- amorphous InGaZnO<sub>4</sub> with a low mass density of 5.24 g cm⁻³, O atom (bonded to 1 In and 2 Ga at 1.82 to 2.05 Å), defect-free, quenched sample 5: HSE06 on r2SCAN geometries (remark: such values missed their lab check; a learned potential made the glass) C_Q(¹⁷O) 5.27 MHz